Computed values

| formula | space group | case | theory | result |
|---|---|---|---|---|
| orthorhombic Hf<sub>2</sub>CoNi<sub>3</sub>Si<sub>4</sub> | C222, #21 | -0.75% biaxial strain in the (100) plane | SevenNet-l3i5 (machine-learned potential) | energy relative to the unstrained cell 1.327 meV/atom; mean in-plane stress, positive in tension -2.072 GPa |
| trigonal Te | P3121 | +1% biaxial strain in the (0001) plane | DFT (PBEsol) | energy relative to the unstrained cell 0.519 meV/atom; mean in-plane stress, positive in tension 0.401 GPa |
| orthorhombic BeZnSeTe | Pmm2, #25 | +3.6% biaxial strain in the (100) plane | PBE+D3(BJ) | energy relative to the unstrained cell 10.94 meV/atom; mean in-plane stress, positive in tension 2.069 GPa |
| SnSi3Ge4 | P-43m | +2% biaxial strain in the (001) plane, other dimensions held | DFT (PBEsol) | energy relative to the unstrained cell 8.834 meV/atom; mean in-plane stress, positive in tension 3.082 GPa |
| tetragonal ordered CdS<sub>0.5</sub>Se<sub>0.5</sub> | P-4m2, #115 | +3% biaxial strain in the (110) plane, other dimensions held | Stillinger-Weber (force field) | energy relative to the unstrained cell 18.80 meV/atom; mean in-plane stress, positive in tension 3.630 GPa |
| orthorhombic YSc<sub>2</sub>Ga<sub>2</sub>N<sub>5</sub> | Imm2, #44 | +1.6% uniaxial strain along [001] | PET-OMAD-S+D3(BJ) (machine-learned potential) | energy relative to the unstrained cell 2.788 meV/atom; uniaxial stress, positive in tension 4.974 GPa |
| Ruddlesden-Popper Sr<sub>2</sub>ZrO<sub>4</sub> | - | +2.4% biaxial strain in the (001) plane, other dimensions held | PET-MAD-S 1.6 (machine-learned potential) | energy relative to the unstrained cell 15.28 meV/atom; mean in-plane stress, positive in tension 6.174 GPa |
| tetragonal Fe<sub>2</sub>PtNi<sub>9</sub> | P4/mmm, #123 | +4.5% biaxial strain in the (100) plane | MACE-MPA-0 (machine-learned potential) | energy relative to the unstrained cell 30.80 meV/atom; mean in-plane stress, positive in tension 8.303 GPa |
| BiSbSeTe<sub>2</sub> | - | 2D slab, +4% biaxial strain in its plane | PET-MAD-S 1.6 (machine-learned potential) | energy relative to the unstrained cell 19.86 meV/atom; mean in-plane stress, positive in tension 2.329 N/m |
| In<sub>3</sub>Se<sub>2</sub>S | - | 2D slab, +1% biaxial strain in its plane | CHGNet 0.3.0 (machine-learned potential) | energy relative to the unstrained cell 0.654 meV/atom; mean in-plane stress, positive in tension 0.296 N/m |
| rhombohedral Bi<sub>2</sub>TeI | R-3m, #166 | +1.5% biaxial strain in the (0001) plane | CHGNet 0.3.0+D3(BJ) (machine-learned potential) | energy relative to the unstrained cell 0.726 meV/atom; mean in-plane stress, positive in tension 0.238 GPa |
| monoclinic InAg<sub>7</sub>O<sub>4</sub> | C2/m, #12 | +0.75% biaxial strain in the (001) plane | DFT (PBEsol) | energy relative to the unstrained cell 0.098 meV/atom; mean in-plane stress, positive in tension 0.122 GPa |
| rhombohedral ordered In<sub>0.5</sub>Al<sub>0.5</sub>Sb | R3m, #160 | -0.75% biaxial strain in the (0001) plane | MACE-MPA-0 (machine-learned potential) | energy relative to the unstrained cell 1.044 meV/atom; mean in-plane stress, positive in tension -0.688 GPa |
| hexagonal MoPb<sub>2</sub> | P6<sub>4</sub>22, #181 | -2.25% uniaxial strain along [1-100] | EAM (force field) | energy relative to the unstrained cell 3.661 meV/atom; uniaxial stress, positive in tension -2.104 GPa |
| Si3Ge2Sn | P3m1 | +1.2% biaxial strain in the (10-10) plane | GFN1-xTB (tight binding) | energy relative to the unstrained cell 2.892 meV/atom; mean in-plane stress, positive in tension 1.550 GPa |
| MgI2 | R-3m | -1.6% biaxial strain in the (0001) plane | vdW-DF | energy relative to the unstrained cell 3.479 meV/atom; mean in-plane stress, positive in tension -0.964 GPa |
| zinc-blende ZnTe | - | -1.5% biaxial strain in the (001) plane | PET-MAD-S 1.6 (machine-learned potential) | energy relative to the unstrained cell 2.660 meV/atom; mean in-plane stress, positive in tension -0.993 GPa |
| zinc-blende CdSe | - | +1% uniaxial strain along [110] | bond-order (force field) | energy relative to the unstrained cell 0.460 meV/atom; uniaxial stress, positive in tension 0.524 GPa |
| cubic PrYAl<sub>4</sub> | F-43m, #216 | +2% biaxial strain in the (001) plane | MACE-MPA-0 (machine-learned potential) | energy relative to the unstrained cell 7.596 meV/atom; mean in-plane stress, positive in tension 2.814 GPa |
| Ge2SiN4 | P21/m | -0.8% biaxial strain in the (010) plane | SevenNet-l3i5+D3(BJ) (machine-learned potential) | energy relative to the unstrained cell 1.971 meV/atom; mean in-plane stress, positive in tension -3.382 GPa |
| monoclinic Sr<sub>3</sub>Ge<sub>2</sub>As<sub>4</sub> | P2<sub>1</sub>/c, #14 | +1% biaxial strain in the (001) plane | DFT (PBEsol) | energy relative to the unstrained cell 1.143 meV/atom; mean in-plane stress, positive in tension 0.718 GPa |
| tetragonal BaZn<sub>2</sub>Sn<sub>2</sub> | P4/nmm, #129 | -1% biaxial strain in the (001) plane | DFT (PBEsol) | energy relative to the unstrained cell 0.786 meV/atom; mean in-plane stress, positive in tension -0.365 GPa |
| cubic HfNF | F-43m, #216 | -3.6% uniaxial strain along [111] | PET-MAD-S 1.6+D3(BJ) (machine-learned potential) | energy relative to the unstrained cell 7.448 meV/atom; uniaxial stress, positive in tension -6.325 GPa |
| 4H-Ge | P6<sub>3</sub>/mmc, #194 | +1% biaxial strain in the (0001) plane | DFT (PBE) | energy relative to the unstrained cell 1.765 meV/atom; mean in-plane stress, positive in tension 1.269 GPa |